crystal	space group	functional	remark	unit cell dimension a [Å]	unit-cell edge length b [Å]	c [Å]	density [g/cm^3]	avg. NN distance r_NN [Å]
MnFeNi	Imm2	DFT (PBEsol)	doubtful	2.449	3.495	7.407	8.879	2.449